When orthorhombic Mg2TaN3 (Cmc21) is calculated with r2SCAN, for one domain at 0 K, the absolute c-axis piezoelectric strain coefficient d33 is 24.5 pC/N.

When Bi24Sb2O41 (P222) is calculated with r2SCAN, for one domain at 0 K, the absolute c-axis piezoelectric strain coefficient d33 is 0.0 pC/N.

When orthorhombic Sr3MoO6 (Cmc21) is calculated with r2SCAN, for one domain at 0 K, the absolute c-axis piezoelectric strain coefficient d33 is 7.4 pC/N.

When cubic La3Cu3Bi4 (I-43d) is calculated with r2SCAN, for one domain at 0 K, the absolute c-axis piezoelectric strain coefficient d33 is 0.0 pC/N.